crystal & space group & system & theory & remark & result \\
\hline
c-elemental silicon & - & diffusion of Si-site C via Si vacancies, path: the lowest for long-range travel, charge -1 & r2SCAN meta-GGA & a rival form or path lies close; this method missed its lab check & pressure derivative of the migration barrier, dE_m/dP -7.0 Å³; rate of change of the diffusion barrier with equibiaxial tensile strain in the (001) plane, lowest value over orientations -199 meV/%; strain derivative of the migration barrier for biaxial strain in the (001) plane (tensile positive), maximum over orientations 273 meV/%; lowest (signed) strain coefficient of the migration energy among orientations, under uniaxial tension along [110] -186 meV/%; max. dE_m/dε over orientations (uniaxial stress ∥ [110], tensile ε > 0) 255 meV/% \\
monoclinic HfO2 & P21/c & Na migration by the interstitial mechanism, path: the lowest for long-range travel within one plane, charge +1 & r2SCAN meta-GGA & a rival form or path lies close; not checked against measurements & pressure derivative of the migration barrier, dE_m/dP 1.4 Å³; slope of migration energy vs. tensile biaxial strain in the (001) plane -176 meV/%; strain derivative of the migration barrier for uniaxial stress along [100] (tensile strain positive) 8 meV/% \\